Q: What does r²SCAN give for ScCrRh14 in P4/mmm?
A: The volume is 14.0 Å³/atom.

Q: What does r²SCAN give for ZnPtMg in P-62m?
A: The volume is 16.6 Å³/atom.

Task: estimate the r2SCAN+U result for CeCr<sub>3</sub>B<sub>4</sub>O<sub>12</sub> in R32.
Answer: volume 9.9 Å³/atom

Task: estimate the r²SCAN result for AlMgSr in Imm2.
Answer: volume 28.7 Å³/atom

Task: estimate the r2SCAN+rVV10 result for RbNb4Br11 in Pmma.
Answer: volume 26.6 Å³/atom

Task: estimate the r²SCAN result for CdLaCsO<sub>3</sub> in P2<sub>1</sub>/m.
Answer: volume 22.0 Å³/atom

Task: estimate the r²SCAN result for Ga<sub>9</sub>Co<sub>3</sub>Sm<sub>2</sub> in Cmcm.
Answer: volume 15.7 Å³/atom

Task: estimate the r²SCAN result for Sc5Sb in Cmmm.
Answer: volume 23.5 Å³/atom

Task: estimate the r²SCAN result for GaRuSc in Imma.
Answer: volume 16.4 Å³/atom

Task: estimate the r²SCAN result for Y2NpO6 in Immm.
Answer: volume 12.5 Å³/atom

Q: What does r²SCAN give for Pt<sub>2</sub>NiV in P4/mmm?
A: The volume is 13.6 Å³/atom.

Task: estimate the r²SCAN result for PtPdNa<sub>4</sub>H<sub>4</sub> in P4/mmm.
Answer: volume 14.2 Å³/atom

Task: estimate the r²SCAN result for Au<sub>2</sub>ScCa<sub>2</sub> in P4/mbm.
Answer: volume 24.9 Å³/atom

Q: What does r²SCAN give for Nb<sub>2</sub>ZrAs in Cmcm?
A: The volume is 18.6 Å³/atom.

Q: What does r2SCAN+rVV10 give for ScCaSb in P4/nmm?
A: The volume is 27.0 Å³/atom.

Task: estimate the r²SCAN result for Zn<sub>3</sub>PtLa<sub>2</sub>Ge<sub>4</sub> in P-4m2.
Answer: volume 19.6 Å³/atom

Q: What does r²SCAN give for Li<sub>2</sub>K<sub>2</sub>P<sub>2</sub>O<sub>7</sub> in C2/c?
A: The volume is 13.1 Å³/atom.

Task: estimate the r²SCAN result for RuZn<sub>2</sub>Na<sub>3</sub>O<sub>6</sub> in C2/m.
Answer: volume 10.8 Å³/atom

Q: What does r2SCAN+U give for V<sub>2</sub>OF<sub>5</sub> in P1?
A: The volume is 12.5 Å³/atom.

Task: estimate the r²SCAN result for In<sub>2</sub>Cu<sub>2</sub>PdIrTi<sub>2</sub> in P-4m2.
Answer: volume 15.6 Å³/atom

Q: What does r²SCAN give for La5ScAg4 in P4/mmm?
A: The volume is 28.5 Å³/atom.

Task: estimate the r²SCAN result for Al<sub>8</sub>MoSc<sub>3</sub> in R3m.
Answer: volume 17.0 Å³/atom

Q: What does r2SCAN+rVV10 give for TmGdRb<sub>2</sub>S<sub>4</sub> in P-3m1?
A: The volume is 26.8 Å³/atom.

Q: What does r²SCAN give for Ba5RhAg2 in C2/c?
A: The volume is 41.2 Å³/atom.

Q: What does r²SCAN give for AlSr<sub>3</sub> in P4/mmm?
A: The volume is 43.2 Å³/atom.

Q: What does r2SCAN+rVV10 give for HfUS<sub>4</sub> in Imma?
A: The volume is 26.1 Å³/atom.

Q: What does r²SCAN give for InNi<sub>5</sub>Si in P4/mmm?
A: The volume is 12.4 Å³/atom.

Q: What does r²SCAN give for NbZnF<sub>6</sub> in P-1?
A: The volume is 13.7 Å³/atom.

Task: estimate the r²SCAN result for Mo<sub>2</sub>TmSbO<sub>9</sub> in C2/c.
Answer: volume 15.2 Å³/atom

Q: What does r2SCAN+U give for RbBe2CrF8 in R-3?
A: The volume is 13.4 Å³/atom.

Q: What does r²SCAN give for InHg<sub>2</sub>TlF<sub>8</sub> in P-1?
A: The volume is 16.4 Å³/atom.

Task: estimate the r²SCAN result for MnLiTeO<sub>6</sub> in P312.
Answer: volume 10.8 Å³/atom